DFT results

r2SCAN predicts that the Hf4SbN4Te (20-1) surface (space group P2/m, no. 10) has a work function φ of 4.76 eV. r2SCAN predicts that the (11-20) surface of Sc2CuAl3 (space group R-3m) has a work function φ of 4.12 eV. r2SCAN predicts that the (110) surface of WCrCo2B2 (space group Pmn21) has a work function φ of 4.65 eV. r2SCAN predicts that the ThCaSi2 (22-1) surface (space group C2/c, no. 15) has a work function φ of 3.34 eV. r2SCAN predicts that the Pd2Y (100) surface (space group Fd-3m, no. 227) has a work function φ of 3.50 eV. r2SCAN predicts that the Os5Ta2GeB2 (110) surface (space group P4/mbm, no. 127) has a work function φ of 4.64 eV. PBEsol predicts that the Be2Mo (211) surface (space group Fd-3m, no. 227) has a work function φ of 4.43 eV. r2SCAN predicts that the AuHf (110) surface (space group P4/nmm, no. 129) has a work function φ of 4.46 eV. r2SCAN gives the IrGe2 (101) surface (space group P2/m, no. 10) a work function φ of 4.61 eV. r2SCAN gives the Au6Ti4N3 (0001) surface (space group R-3m, no. 166) a work function φ of 5.10 eV. r2SCAN gives the Ga4Ca (10-1) surface (space group C2/m, no. 12) a work function φ of 3.95 eV. r2SCAN gives the Nb8O (110) surface (space group Fmmm, no. 69) a work function φ of 4.44 eV.